{"compound": "Pca2_1 HfO2 (111) slab in vacuum (6 cation layers)", "system": "polar axis c, 1×2 cell, with 2 × (OH⁻ added on the positive face and H⁺ added on the negative face), doped with 2 Al for Hf and 1 O vacancy per 90 Å² cell, dopants in the middle layers", "method": "r2SCAN on r2SCAN+rVV10 geometries", "remark": "not checked against measurements", "dissolution energy of α-Al₂O₃ in the host, with monoclinic HfO2 expelled [eV per Al]": 1.602}
{"compound": "hydroxylated MgO(111), with 13.1 bridging OH per nm²", "system": "recoil ejection of OH from the surface, kick along the outward normal to the group OH as a whole, which has 3 O-Mg bonds to the surface and whose O lies 0.96 Å below the highest atom, 0.91 nm² cell at 0 K, one trajectory after a recoil of 6.9 eV", "method": "r2SCAN molecular dynamics", "remark": "the fragment may still share charge with the slab where its flight was stopped", "OH displacement along the outward normal at t = 54.31 fs [Å]": 3.52}
{"compound": "amorphous In-Ga-Zn oxide (In:Ga:Zn = 4:1:1)", "system": "O atom (bonded to 3 In and 1 Zn; 3.79 Å from the defect) at interstitial H (charge +1; as a hydroxyl; nearest metals Zn at 2.4 Å, Zn at 2.5 Å, In at 2.6 Å, Ga at 2.6 Å and Ga at 2.8 Å)", "method": "LAK on r2SCAN geometries", "remark": "such values missed their lab check; a learned potential made the glass", "C_Q(¹⁷O) [MHz]": 2.80}
{"compound": "bare AlN(10-10)", "system": "ordered monolayer of the carboxylic acid C8H8O2 (R-COOH → RCOO* + H*, R = benzyl, H* on a surface anion), 3.24 molecules per nm², 1 per cell", "method": "rev-vdW-DF2", "remark": "this kind of calculation missed its lab check", "coating thickness t (highest atom of the surface before coating to highest atom of the monolayer, H ignored) [Å]": 6.0}